BuNH2 adsorbed on Ru(0001), with a quarter layer of O in hcp hollows (2×2), molecular adsorption, coverage 0.99 nm⁻²
functional: vdW-DF2
shortest N-Ru bond length between adsorbate and surface: 2.33 Å

HNEtMe adsorbed on bare RuAl(110), molecular adsorption, coverage 1.00 nm⁻²
functional: rev-vdW-DF2
shortest N-Ru bond length between adsorbate and surface: 2.29 Å